RPBE//rev-vdW-DF2 gives c-[CCH$_2$CH$_2$CCHCH$_2$CH$_2$CH]* + O* → c-[CCCH$_2$CH$_2$CCHCH$_2$CH$_2$]* + OH* on Ir(211) (remark: a much lower path may exist) an activation energy E$_a$ (reference: reactants adsorbed separately) of 2.21 eV.
optB88-vdW//rev-vdW-DF2 gives the reaction MoBr4* + BH2* → MoBr3* + BH2Br* on Mo(110) (remark: the same calculation in rev-vdW-DF2 missed its lab check; only an estimate, as no saddle converged; a reactant or product has no intact minimum; further bonds break past the saddle) an activation energy E$_a$ (reference: reactants adsorbed separately) of 0.72 eV.
optB88-vdW//rev-vdW-DF2 gives the reaction TiF* + H* → Ti* + HF* on Al-terminated Al$_3$Ti(110) (remark: the same calculation in rev-vdW-DF2 missed its lab check; a lower minimum lies just before the saddle) an activation energy E$_a$ (reference: reactants adsorbed separately) of 2.47 eV.
RPBE//rev-vdW-DF2 gives the surface reaction CH$_3$C(CH)O* + O* ⟶ CH$_3$C(C)O* + OH* on the Rh(111) slab an activation energy E$_a$ (reference: reactants adsorbed separately) of 1.65 eV.
rev-vdW-DF2 gives the surface reaction CCHCHCHC(C)CHC* + O* ⟶ CCHC(C)CHCHCC* + OH* on the Ru(0001) slab (remark: this method missed its lab check) an activation energy E$_a$ (reference: reactants adsorbed separately) of 1.98 eV.
RPBE//rev-vdW-DF2 predicts that *Ti(N(CH$_3$)$_2$)2Cl$_2$ + *Al(CH$_3$)$_2$Cl → *Ti(N(CH$_3$)$_2$)2Cl + *Al(CH$_3$)$_2$Cl$_2$ on γ-TiAl(110) (Al-terminated) (remark: may include the slab's own magnetism; close to its periodic image, so may depend on the cell's size; further bonds break past the saddle) has an activation energy E$_a$ (reference: reactants adsorbed separately) of 1.06 eV.
r2SCAN+rVV10//rev-vdW-DF2 gives the reaction MoBr$_4$* + Si* → MoBr$_3$* + SiBr* on Si-terminated Mo$_3$Si(110) (remark: the same calculation in rev-vdW-DF2 missed its lab check; the saddle has no imaginary mode on a rigid slab; the barrier may be too low, as DFT didn't follow the whole path) an activation energy E$_a$ (reference: reactants adsorbed separately) of 0.53 eV.
optB88-vdW//rev-vdW-DF2 gives the reaction CH3CH(CH3)O* + NH3* → CH3CH(CH3)OH* + NH2* on N/Ti-terminated TiN(100) (remark: the same calculation in rev-vdW-DF2 missed its lab check; the saddle has no imaginary mode on a rigid slab; the top lies below the separated reactants or products) an activation energy E$_a$ (reference: reactants adsorbed separately) of 0.77 eV.
optB88-vdW//rev-vdW-DF2 predicts that the surface reaction MoOCl$_4$_ads + H_ads → MoOCl$_3$_ads + HCl_ads on Si-terminated tetragonal MoSi$_2$(112) (remark: the same calculation in rev-vdW-DF2 missed its lab check; the surface itself rearranges; further bonds break past the saddle) has an activation energy E$_a$ (reference: reactants adsorbed separately) of 2.13 eV.
r2SCAN+rVV10//rev-vdW-DF2 gives the reaction between adsorbed TiCl$_2$ and adsorbed H giving adsorbed TiCl and adsorbed HCl on Si-terminated C49-TiSi$_2$(021) (indexed with a < c < b) (remark: the same calculation in rev-vdW-DF2 missed its lab check; only an estimate, as no saddle converged) an activation energy E$_a$ (reference: reactants adsorbed separately) of 1.57 eV.
rev-vdW-DF2 predicts that the surface reaction PtCl(ads) + H(ads) → Pt(ads) + HCl(ads) on Si-terminated PtSi(011) (b < a < c setting) (remark: this method missed its lab check; only an estimate, as no saddle converged) has an activation energy E$_a$ (reference: reactants adsorbed separately) of 1.74 eV.
optB88-vdW//rev-vdW-DF2 gives TaBr$_2$* + H* → TaBr* + HBr* on Si-terminated TaSi$_2$(10$\bar{1}$2) (remark: the same calculation in rev-vdW-DF2 missed its lab check) an activation energy E$_a$ (reference: reactants adsorbed separately) of 1.55 eV.
RPBE//rev-vdW-DF2 predicts that the surface reaction Co(CO)$_3$(NO)* + O* ⟶ Co(CO)$_2$(NO)* + CO$_2$* on the Co(0001) slab (remark: a ligand is bound by another atom than usual; only an estimate, as no saddle converged) has an activation energy E$_a$ (reference: reactants adsorbed separately) of 1.34 eV.
r2SCAN+rVV10//rev-vdW-DF2 predicts that the reaction WF5* + AlH3F* → WHF5* + AlH2F* on W(110) (remark: the same calculation in rev-vdW-DF2 missed its lab check; only an estimate, as no saddle converged; further bonds break past the saddle) has an activation energy E$_a$ (reference: reactants adsorbed separately) of 1.01 eV.
RPBE//rev-vdW-DF2 predicts that the surface reaction CH$_3$C(N)NC(CH$_2$)O* + O* ⟶ CH$_3$C(N)NC(CH)O* + OH* on the Cu(111) slab has an activation energy E$_a$ (reference: reactants adsorbed separately) of 1.13 eV.
RPBE//rev-vdW-DF2 gives TaHBr$_4$* + H* → TaBr$_4$* + H$_2$* on Al-terminated Al$_3$Ta(110) an activation energy E$_a$ (reference: reactants adsorbed separately) of 1.21 eV.
r2SCAN+rVV10//rev-vdW-DF2 gives the elementary step AlH(CH$_3$)$_2$Cl* + Ir(CO)$_3$* → Ir(CH$_3$)(CO)$_3$* + AlH(CH$_3$)Cl* on Al/Ir-terminated IrAl(110) (remark: the same calculation in rev-vdW-DF2 missed its lab check; a bond is so stretched that an adsorbate may be little more than its pieces) an activation energy E$_a$ (reference: reactants adsorbed separately) of 1.66 eV.
r2SCAN+rVV10//rev-vdW-DF2 gives the reaction (Cp)* + O* → cyclo[CCHCHCHCH]* + OH* on Ni(111) (remark: the same calculation in rev-vdW-DF2 missed its lab check) an activation energy E$_a$ (reference: reactants adsorbed separately) of 1.34 eV.